Computed values

formula  system  method  remark  result
amorphous HfO₂ with 6.7 OH/nm²  reaction C5H10F3OSi* + H* → C5H11F3OSi at a full inhibitor layer of (dimethylamino)dimethyl(3,3,3-trifluoropropyl)silane (bound by SiMe2(C2H4CF3)(NMe2) + H* → SiC5H10F3* + C2H7N; 1.7 per nm²), cell footprint 1.19 nm²  optB88-vdW//r²SCAN+rVV10  r2SCAN+rVV10 missed its lab check on layers' densities and losses; one patch of a glass that a learned potential made  Ea 0.76 eV; ΔE_rxn (adsorbed products) 0.70 eV; energy of reaction to the separated products 2.42 eV; product desorption energy 1.73 eV
clean TiN(100) surface  Mo(CO)6 adsorbed on a full inhibitor layer of pyridine (bound by pyridine → C5H4N* + ½ H2; 4.5 per nm²), less one molecule per cell,, 1.78 nm² surface unit cell, gas-phase pressure of 10 Pa  transition-state theory on rev-vdW-DF2//r²SCAN+rVV10  not checked against measurements; its electronic state is in doubt; with estimated vibrations  log10(θ) at adsorption-desorption equilibrium for the intact molecule, 250 °C, reactions ignored -9.2
amorphous MoO3 with 4.1 OH per nm² (a model of molybdenum's native oxide)  reaction O-H* + MoO2Cl2 → O-MoO2Cl* + HCl at a full inhibitor layer of bis(dimethylamino)dimethylsilane (bound by SiMe2(NMe2)2 + H* → SiC4H12N* + C2H7N; 2.0 per nm²), 1.46 nm² cell  HSE06-D3(BJ)//r²SCAN+rVV10  not checked against measurements; from a constrained structure, not a true saddle; one patch of a glass that a learned potential made  transition-state energy referenced to the reactants at infinite separation 0.27 eV; Ea from the adsorbed state 1.03 eV; transition-state energy difference between the inhibited and uninhibited surfaces (inhibited − uninhibited, each at its best site) 0.01 eV
bare Cu(111)  reaction [C2H3O2]* + HfI4 → I* + [C2H3O2]HfI3* at a full inhibitor layer of acetic acid (bound by AcOH → C2H3O2* + ½ H2; 6.7 per nm²), 1.48 nm² cell, gas at 10 Pa  transition-state theory on optB88-vdW//r²SCAN+rVV10  not checked against measurements; a product has no bond to the surface, and might desorb; from a constrained structure, not a true saddle; the top may be a constrained point on the way into the layer; with estimated vibrations  log10 of the rate constant of the reverse reaction in s⁻¹ at 250 °C -1.8
bare W(110)  reaction Hf(NMe2)4 → C8H23HfN4* + H* (by C-H scission; Hf(NMe2)4 = tetrakis(dimethylamido)hafnium) at a full inhibitor layer of (tert-butyl)(dimethylamino)dimethylsilane (bound by SiMe2(tBu)(NMe2) → SiC8H20N* + ½ H2; 2.0 per nm²), less one molecule per cell,, 1.48 nm² cell  rev-vdW-DF2//r²SCAN+rVV10  not checked against measurements; an unconfirmed saddle  transition-state energy referenced to the reactants at infinite separation -0.36 eV; Ea from the adsorbed state 0.35 eV; transition-state energy difference between the inhibited and uninhibited surfaces (inhibited − uninhibited, each at its best site) 2.68 eV
wurtzite CoO(0001) with 5.7 bridging OH per nm² (a model of cobalt's native oxide)  MoCl5 adsorbed on a full inhibitor layer of butylphosphonic acid (bound by BuPO3H2 → PC4H10O3* + H*; 2.8 per nm²), 1.40 nm² cell  r²SCAN+rVV10  -  closest approach of the molecule's Cl to any inhibitor H atom 1.98 Å; closest approach of the molecule's Mo to any inhibitor O atom 2.13 Å; z-position of the precursor Mo relative to the top heavy atom of the undisturbed layer -1.9 Å; net charge of the adsorbed molecule by Bader charge analysis -0.77 e
clean c-TaN(100), distorted  MoOF4 adsorbed, 1.54 nm² surface unit cell, gas-phase pressure of 10 Pa  transition-state theory on rev-vdW-DF2//r²SCAN+rVV10  not checked against measurements; a structure isn't fully relaxed; its electronic state is in doubt; the ideal slab's distortion is peculiar to this cell  log10(θ) at adsorption-desorption equilibrium for the intact molecule, 250 °C, reactions ignored 0.0
amorphous SiO₂ with 4.1 OH/nm²  reaction O-H* + Ru(EtCp)2 → O-Ru(EtCp)* + EtCpH (Ru(EtCp)2 = bis(ethylcyclopentadienyl)ruthenium) at a full inhibitor layer of benzotriazole (bound by benzotriazole + OH* → C6H4N3* + H2O; 2.1 per nm²), 1.45 nm² surface unit cell, gas-phase pressure of 10 Pa  transition-state theory on rev-vdW-DF2//r²SCAN+rVV10  not checked against measurements; one patch of a glass that a learned potential made; the separated products may be too high; the slab has a lower form; with estimated vibrations  lg(k_des/s⁻¹) for gaseous product desorption, T = 250 °C 11.1